DFT results

At the r2SCAN with HSE06's shift level, Ge₄₅Se₅₅ glass (at.%) (remark: a learned potential made the glass) shows a refractive index at 1550 nm of 3.099.